Calculated properties

[ωB97M-V//r2SCAN+rVV10] amorphous HfO2 with 6.7 OH per nm², methoxytrimethylsilane adsorbed, 1.19 nm² cell (remark: not checked against measurements; one patch of a glass that a learned potential made): adsorption energy of the intact molecule, negative when bound = -1.41 eV
[optB88-vdW//r2SCAN+rVV10] amorphous SiO2 with 4.1 OH per nm², (cyclopentadienyl)tris(dimethylamido)hafnium adsorbed on a full inhibitor layer of butanoic acid (bound by nPrCOOH + OH* → C4H7O2* + H2O; 3.4 per nm²), 1.45 nm² cell (remark: not checked against measurements; one patch of a glass that a learned potential made; the slab has a lower form): adsorption energy of the intact molecule, negative when bound = -1.20 eV
[ωB97M-V//r2SCAN+rVV10] amorphous Al2O3 with 7.2 OH/nm², MoO2Cl2 adsorbed on a full inhibitor layer of butyltrihydroxysilane (bound by Si(nBu)(OH)3 + OH* → SiC4H11O3* + H2O; 3.6 per nm²), surface cell area 1.11 nm² (remark: not checked against measurements; includes a rearrangement of the surface; one patch of a glass that a learned potential made; the slab has a lower form): adsorption energy of the intact molecule, negative when bound = -0.94 eV
[optB88-vdW//r2SCAN+rVV10] bare Co(0001) slab, (cyclopentadienyl)trimethoxohafnium adsorbed, surface cell area 0.84 nm² (remark: not checked against measurements; crowded by its periodic images): adsorption energy of the intact molecule, negative when bound = -1.73 eV
[optB88-vdW//r2SCAN+rVV10] bare W(110) slab, Mo(CO)6 adsorbed on a full inhibitor layer of ethanethiol (bound by EtSH → C2H5S* + ½ H2; 6.1 per nm²), less one molecule per cell,, surface cell area 1.48 nm² (remark: not checked against measurements): adsorption energy of the intact molecule, negative when bound = -0.41 eV
[optB88-vdW//r2SCAN+rVV10] bare Ru(0001), RuO4 adsorbed on a full inhibitor layer of butanal (bound by butanal → C4H7O* + ½ H2; 3.8 per nm²), less one molecule per cell,, 1.57 nm² cell (remark: not checked against measurements; its electronic state is in doubt): adsorption energy of the intact molecule, negative when bound = -3.85 eV
[rev-vdW-DF2//r2SCAN+rVV10] bare Mo(110) slab, pentakis(dimethylamido)tantalum adsorbed, surface cell area 1.12 nm² (remark: this method missed its lab check on desorption; the adsorbed molecule has a nearly broken bond): adsorption energy of the intact molecule, negative when bound = -2.11 eV
[optB88-vdW//r2SCAN+rVV10] clean (100) surface of TiN, RuO4 adsorbed on a full inhibitor layer of acetylacetone (enol) (bound by Hacac → C5H7O2* + ½ H2; 3.4 per nm²), surface cell area 1.78 nm² (remark: not checked against measurements; it binds more strongly between the inhibitors; its electronic state is in doubt; the adsorbed precursor is ionized, so this holds only at about one per cell): adsorption energy of the intact molecule, negative when bound = -1.54 eV